First-principles data

At the r2SCAN+U level, CoReO4 (Cmmm) shows a ρ of 7.99 g/cm3 and a formation energy ΔEcp relative to the most competing phases of 2 meV/atom.
According to DFT (r2SCAN), CsIF8 (I4mm) has a ΔEf of -1.80 eV atom⁻¹.
At the an independent-particle absorption spectrum (r2SCAN, shifted to HSE06's gap) level, Li3Mg2N3Zn (Imm2) (gap: HSE06, wavelength: 400, thickness: 500) shows a Vd of 15.0.
At the DFT (r2SCAN) level, CsAu (C2/c) shows a ρ of 6.88 g/cm3, a formation energy ΔEcp relative to the most competing phases of 26 meV/atom and a cohesive energy of the solid of 2.39 eV atom⁻¹. Measurements on CsAu (CsCl type, Pm-3m) find a density of 7.065 g/cm³.
According to DFT (r2SCAN), Ni2N (dinickel nitride) (P4/mmm) has a magnetic moment per atom of 0.00 μ_B/atom.
At the DFT (r2SCAN) level, F2LiLuO (Cmcm) shows a ΔEf of -3.69 eV atom⁻¹.
At the r2SCAN+rVV10 level, BaNNbO2 (P4mm) shows a compression modulus of 122 GPa.
At the diffusion Monte Carlo on cohesion (with LDA's fixed nodes, against r2SCAN) level, orthorhombic silicon(IV) sulfide (Ibam) shows a DMC correction to the cohesive energy of 0.00 eV atom⁻¹.